We ran DFT (PBEsol) on Ti4Zn3 (P6/mmm, hexagonal) and found that its elastic constant C33 is 200.3 GPa, its elastic constant C44 is 56.02 GPa, its Poisson's ratio (Hill average) is 0.292, its longitudinal speed of sound in a polycrystal is 5.766 km/s, its transverse speed of sound in a polycrystal is 3.124 km/s and its elastic Debye temperature is 420.7 K.